DFT results

| compound | system | functional | remark | result |
|---|---|---|---|---|
| the gas-phase silylation SiH3I + SiH4 → Si2H6 + HI | - | transition-state theory with Eckart tunneling on ωB97M-V//ωB97X-D3(BJ) | not checked against measurements | log10 of the reaction probability per collision (100 °C, high-pressure limit) -33.8; log10 of the reaction probability per collision (200 °C, high-pressure limit) -27.3; log10 of the reaction probability per collision (300 °C, high-pressure limit) -23.0; log10 of the reaction probability per collision (400 °C, high-pressure limit) -19.9 |
| clean (0001) surface of ruthenium | reaction [C4H11O3P]* + Ru(PhEt)(Et-chd) → [C4H11O3P]Ru(PhEt)* + Et-chd (Ru(PhEt)(Et-chd) = (1-ethyl-1,4-cyclohexadiene)(ethylbenzene)ruthenium) at a full inhibitor layer of butylphosphonic acid (bound by BuPO3H2 → PC4H10O3* + ½ H2; 5.7 per nm²), 1.57 nm² surface unit cell, gas-phase pressure of 10 Pa | transition-state theory on optB88-vdW//r²SCAN+rVV10 | not checked against measurements; from a constrained structure, not a true saddle; its electronic state is in doubt; the reference layer relaxed to a lower form; with estimated vibrations | log10 of the reaction probability per collision (250 °C) -61.6 |
| clean, unfunctionalized surface of amorphous HfO₂ | reaction MoCl5 → MoCl4* + Cl*, 1.19 nm² surface unit cell, gas-phase pressure of 10 Pa | transition-state theory on optB88-vdW//r²SCAN+rVV10 | r2SCAN+rVV10 missed its lab check on sticking probabilities; an upper limit; no saddle was found; one patch of a glass that a learned potential made | log10 of the reaction probability per collision (250 °C) 0.0 |
| gas-phase protolysis Pt(acac)2 + HCl → Pt(acac)Cl + Hacac | Hacac: acetylacetone (enol), acac: acetylacetonate | transition-state theory with Eckart tunneling on ωB97M-V//ωB97X-D3(BJ) | this method missed its lab check on rates | log10 of the reaction probability per collision (100 °C, high-pressure limit) -18.6; log10 of the reaction probability per collision (200 °C, high-pressure limit) -15.4; log10 of the reaction probability per collision (300 °C, high-pressure limit) -13.4; log10 of the reaction probability per collision (400 °C, high-pressure limit) -11.9 |
| clean (110) surface of tungsten | reaction Mo(PhEt)2 → C16H19Mo* + H* (by C-H scission; Mo(PhEt)2 = bis(ethylbenzene)molybdenum) at a full inhibitor layer of aniline (bound by aniline → C6H6N* + ½ H2; 2.0 per nm²), less one molecule per cell,, 1.48 nm² surface unit cell, gas-phase pressure of 10 Pa | transition-state theory on r²SCAN+rVV10 | not checked against measurements; a structure isn't fully relaxed; with estimated vibrations | log10 of the reaction probability per collision (250 °C) 0.0 |
| gas-phase formation of MoOCl₃I and AlClI₂ from MoOCl₄ and AlI₃ via ligand exchange | - | transition-state theory with Eckart tunneling on ωB97M-V//ωB97X-D3(BJ) | not checked against measurements; part of the path wasn't followed, so the barrier may be higher; overstated, as the saddle lies below the reactants | log10 of the reaction probability per collision (100 °C, high-pressure limit) -0.7; log10 of the reaction probability per collision (200 °C, high-pressure limit) -1.8; log10 of the reaction probability per collision (300 °C, high-pressure limit) -2.5; log10 of the reaction probability per collision (400 °C, high-pressure limit) -3.0 |
| gas-phase HCl activation by MoI₄ through oxidative addition to yield MoHClI₄ | - | transition-state theory with Eckart tunneling on ωB97M-V//ωB97X-D3(BJ) | this method missed its lab check on rates; needs a change of spin, so may be far slower; may be far slower at low pressure; a path in another spin may be far faster | log10 of the reaction probability per collision (100 °C, singlet path, high-pressure limit) -25.2; log10 of the reaction probability per collision (200 °C, singlet path, high-pressure limit) -20.7; log10 of the reaction probability per collision (300 °C, singlet path, high-pressure limit) -17.7; log10 of the reaction probability per collision (400 °C, singlet path, high-pressure limit) -15.6 |
| a-Al₂O₃ with an OH site density of 7.2 sites/nm² | reaction [C6H6N]* + Mo(C6H6)2 → [C6H6N]Mo(C6H6)* + C6H6 at a full inhibitor layer of aniline (bound by aniline + OH* → C6H6N* + H2O; 4.5 per nm²), 1.11 nm² surface unit cell, gas-phase pressure of 10 Pa | transition-state theory on r²SCAN+rVV10 | not checked against measurements; a higher saddle may lie on the way; a structure isn't fully relaxed; from a constrained structure, not a true saddle; one patch of a glass that a learned potential made; the slab has a lower form; with estimated vibrations | log10 of the reaction probability per collision (250 °C) -50.3 |
| NH₂/NH-terminated amorphous Si₃N₄ (4.3 NH₂/nm², 4.3 NH/nm²) | reaction Mo(PhEt)2 → Mo(PhEt)* + PhEt (Mo(PhEt)2 = bis(ethylbenzene)molybdenum) at a full inhibitor layer of butanal (bound by butanal → C4H8O*; 0.9 per nm²), 1.16 nm² surface unit cell, gas-phase pressure of 10 Pa | transition-state theory on ωB97M-V//r²SCAN+rVV10 | not checked against measurements; from a constrained structure, not a true saddle; its edge-sharing tetrahedra may be unusually reactive; one patch of a glass that a learned potential made; the slab has a lower form; with estimated vibrations | log10 of the reaction probability per collision (250 °C) -13.5 |
| gas-phase reaction SiH₂Cl₂ + CH₃CH(CH₃)OH → SiHCl₂OCH(CH₃)₂ + H₂ | - | transition-state theory with Eckart tunneling on ωB97M-V//ωB97X-D3(BJ) | this method missed its lab check on rates | log10 of the reaction probability per collision (100 °C, high-pressure limit) -19.9; log10 of the reaction probability per collision (200 °C, high-pressure limit) -17.1; log10 of the reaction probability per collision (300 °C, high-pressure limit) -15.3; log10 of the reaction probability per collision (400 °C, high-pressure limit) -13.9 |
| clean (110) surface of molybdenum | reaction Mo(C6H6)2 → C12H11Mo* + H* (by C-H scission) at a full inhibitor layer of butanethiol (bound by BuSH → C4H9S* + ½ H2; 5.9 per nm²), 1.54 nm² surface unit cell, gas-phase pressure of 10 Pa | transition-state theory on optB88-vdW//r²SCAN+rVV10 | not checked against measurements; a structure isn't fully relaxed; from a constrained structure, not a true saddle; the inhibitors move aside, over an unknown barrier; with estimated vibrations | log10 of the reaction probability per collision (250 °C) -66.6 |
| clean (111) surface of copper | reaction [C2F3O2]* + Ru(tmm)(CO)3 → [C2F3O2]Ru(tmm)(CO)2* + CO (Ru(tmm)(CO)3 = tricarbonyl(trimethylenemethane)ruthenium) at a full inhibitor layer of CF3COOH (bound by CF3COOH → C2O2F3* + ½ H2; 6.1 per nm²), less one molecule per cell,, 1.48 nm² surface unit cell, gas-phase pressure of 10 Pa | transition-state theory on r²SCAN+rVV10 | not checked against measurements; no saddle was found; the products lie above the transition state; with estimated vibrations | log10 of the reaction probability per collision (250 °C) -19.2 |
| bare (100) face of TiN | reaction Et2S2 → C2H5S* + C2H5S* (Et2S2 = diethyl disulfide), 1.16 nm² surface unit cell, gas-phase pressure of 10 Pa | transition-state theory on r²SCAN+rVV10 | this method missed its lab check on sticking probabilities; an upper limit; no saddle was found | log10 of the reaction probability per collision (250 °C) 0.0 |
| gas-phase reaction MoCl5 + C6H5OH → Mo(OC6H5)Cl4 + HCl | second reactant: a molecular model of a phenolic hydroxyl; surface modeled: an oxidised carbon mask, or a resist | transition-state theory with Eckart tunneling on ωB97M-V//ωB97X-D3(BJ) | not checked against measurements | log10 of the reaction probability per collision (100 °C, high-pressure limit) -7.9; log10 of the reaction probability per collision (200 °C, high-pressure limit) -7.7; log10 of the reaction probability per collision (300 °C, high-pressure limit) -7.4; log10 of the reaction probability per collision (400 °C, high-pressure limit) -7.3 |
| gas-phase conversion of SiH₂I₂ to SiH₃SiH₂I via silylation by Si₂H₆ with release of SiH₃I | - | transition-state theory with Eckart tunneling on ωB97M-V//ωB97X-D3(BJ) | not checked against measurements | log10 of the reaction probability per collision (100 °C, high-pressure limit) -35.9; log10 of the reaction probability per collision (200 °C, high-pressure limit) -29.4; log10 of the reaction probability per collision (300 °C, high-pressure limit) -25.1; log10 of the reaction probability per collision (400 °C, high-pressure limit) -22.1 |
| gas-phase reaction ZnCl₂ + HCOOH → Zn(HCOO)Cl + HCl | - | transition-state theory with Eckart tunneling on ωB97M-V//ωB97X-D3(BJ) | this method missed its lab check on rates | log10 of the reaction probability per collision (100 °C, high-pressure limit) -5.5; log10 of the reaction probability per collision (200 °C, high-pressure limit) -5.1; log10 of the reaction probability per collision (300 °C, high-pressure limit) -4.9; log10 of the reaction probability per collision (400 °C, high-pressure limit) -4.7 |